Calculated properties

1. BaCa2O3 in Immm: PBEsol volume 16.0 Å³ per atom